At the HSE06 + transition-state theory with a kT/h prefactor level, a Si dangling bond (backed by two Si and one Ge, a model of the Pb1 centre) near the interface of SiO2 on Si0.75Ge0.25(001) strained to Si (1.0 Å into the Si0.75Ge0.25 from interface 1, total charge 0, reaction: Si• + HCl → Si-Cl + H) (remark: one path at one site in one model; a route with other bond changes is lower; not checked against measurements) shows a log10 of the forward rate constant (s⁻¹) from the ZPE-corrected barrier at 125 °C of -6.1, a log10 of the forward rate constant (s⁻¹) from the ZPE-corrected barrier at 400 °C of 1.9, a log10(k_rev/s⁻¹) with zero-point energy correction at 125 °C of 7.8 and a log10(k_rev/s⁻¹) with zero-point energy correction at 400 °C of 10.1.
According to rev-vdW-DF2//r2SCAN+rVV10, a full inhibitor layer of diethyl sulfide (bound by Et2S → C2H5S* + C2H5*) on clean (100) surface of TiN (1.78 nm² surface unit cell, packing density 2.2 molecules/nm²) (remark: r2SCAN+rVV10 missed its lab check on layers' densities and losses) has a mean reaction energy per molecule of -1.12 eV and a reaction energy for re-adsorption of the most weakly bound molecule of -1.03 eV.
At the DFT (r2SCAN) level, interfacial Ni in the Cu(111)/Ti-TiN(111) coincidence interface (Ti-terminated TiN) (areal solute density 1/0.66 nm⁻², commensurate 4:3 surface cells, θ = 30°, ε(TiN) = -2.4%, -2.4%) (remark: this method missed its lab check; an idealized interface, with no sites tried inside the TiN; the conductor would break within itself first) shows a Δ(2γ_int) per solute atom in the Rice-Wang model, solute on the Cu fracture surface (negative = embrittling) of 0.27 eV and a change in work of separation per unit area (solute on the Cu fracture surface) of 0.07 J m-2.
According to DFT-LDA, perovskite CdSnO3 (stress-free, space group Pnma, pseudocubic axes a ≤ b ≤ c, single domain at 0 K and fixed strain) (remark: a very soft mode makes the permittivity uncertain along one axis) has a lowest principal static dielectric constant of 15.3, a second-largest eigenvalue of the total (electronic + ionic) dielectric tensor of 15.9 and a highest principal value of the static permittivity tensor of 113.
According to DFT (PBEsol), an ordered alloy with beryllium at a site fraction x = 1/8 on the gallium sublattice of GaAs (#216) (F-43m Ga7BeAs8 cell, zero net charge, (111)[11-2] shear deformation with all other strains free to relax) (remark: not checked against measurements; earlier instabilities weren't tested) has a theoretical strength in shear τ_th (first local maximum of the Cauchy stress) of 5.30 GPa, an engineering shear strain at peak shear stress of 31.5 % and a Δτ_ideal/τ_ideal(pure host) of 5.0 %.
At the PBEsol + Boltzmann transport with a constant mean free path level, Ca7Ni4Sn13 (#83) (after r2SCAN structural relaxation) (remark: not checked against measurements) shows an orbital contribution to the transverse MR ratio (3-axis avg., B·λ = 100 T·nm) of 4.3 %, an orbital contribution to the transverse MR ratio (3-axis avg., B·λ = 1000 T·nm) of 84 %, an orbital magnetoresistance with field parallel to current (average of three axes, B times mean free path = 100 T nm) of 2.0 % and an orbital magnetoresistance with field parallel to current (average of three axes, B times mean free path = 1000 T nm) of 22 %.
At the transition-state theory on optB88-vdW//r2SCAN+rVV10 level, the reaction [C5H4N]* + Mo(CO)6 → [C5H4N]Mo(CO)5* + CO at a full inhibitor layer of pyridine (bound by pyridine → C5H4N* + ½ H2; 4.7 per nm²) on W(110) (clean surface) (1.48 nm² surface unit cell, gas-phase pressure of 10 Pa) (remark: not checked against measurements; a higher saddle may lie on the way; with estimated vibrations) shows a lg(r_net / s⁻¹) per site, competing pathways excluded, T = 150 °C of -34.5, a lg(r_net / s⁻¹) per site, competing pathways excluded, T = 250 °C of -28.4 and a lg(r_net / s⁻¹) per site, competing pathways excluded, T = 350 °C of -24.2.
At the transition-state theory on rev-vdW-DF2//r2SCAN+rVV10 level, the reaction Si2H6(g) → SiH3* + SiH3* (dissociative adsorption) at two neighbouring rebonded atoms at a step's foot (bare Si and bare Si) on otherwise H-saturated Si(001)(2×1) containing rebonded SB steps (4.73 nm² surface cell) (remark: r2SCAN+rVV10 missed its lab check on barriers) shows a log₁₀ of the first-order rate constant for reaction from the adsorbed state, in s⁻¹, at 800 °C of 11.3 and a log₁₀ of the first-order rate constant for reaction from the adsorbed state, in s⁻¹, at 1000 °C of 11.4.
At the r2SCAN+rVV10 level, Hf(NEtMe)4 adsorbed on bare Cu(111) (coverage 0.67 × 10¹⁴ cm⁻², molecular state) (remark: this method missed its lab check) shows a binding energy to the surface (negative if bound) of -1.93 eV.
According to DFT (r2SCAN), an O atom (bonded to 1 Ga and 3 Zn; 2.92 Å from the defect) at an O vacancy (charge 0; the missing O was bonded to 2 Ga and 1 Zn; nearest metals Ga at 1.6 Å, Ga at 1.6 Å, Zn at 2.9 Å, Zn at 3.4 Å and Zn at 3.4 Å) in Ga-Zn-O in the amorphous phase (Ga:Zn at. ratio 1:2) (remark: such values missed their lab check; a learned potential made the glass; includes a lasting rearrangement of the glass) has a ¹⁷O C_Q of 2.51 MHz and a η (EFG) of 0.78.
According to transition-state theory on HSE06-D3(BJ)//r2SCAN+rVV10, the reaction O-H* + MoCl5 → O-MoCl4* + HCl at a full inhibitor layer of butanethiol (bound by BuSH + OH* → C4H9S* + H2O; 4.1 per nm²), less one molecule per cell, on native oxide of tungsten, modeled as amorphous WO3 with 4.1 OH per nm² (1.46 nm² surface unit cell, gas-phase pressure of 10 Pa) (remark: not checked against measurements; a structure isn't fully relaxed; from a constrained structure, not a true saddle; one patch of a glass that a learned potential made; the constraint may raise the top; the true top may be higher; with estimated vibrations) has a lg(r_net / s⁻¹) per site, competing pathways excluded, T = 250 °C of 1.3, a lg(r_net / s⁻¹) per site, competing pathways excluded, T = 400 °C of 1.5 and a lg(r_net / s⁻¹) per site, competing pathways excluded, T = 550 °C of 1.2.
At the DFT (r2SCAN) level, H interstitial in low-density amorphous InGaZnO4 (4.75 g/cm³) (q = -1, O–H group with O–Zn = 2.08, 2.13 Å, O–In = 2.17 Å, H···O = 2.58 Å to the next O) (remark: a learned potential made the glass; this method's wavenumbers just missed their lab check) shows an O-H stretching mode frequency (harmonic) of 3639 cm-1, a d(O–H) of 0.971 Å and a Bader atomic charge of H of 0.58 e.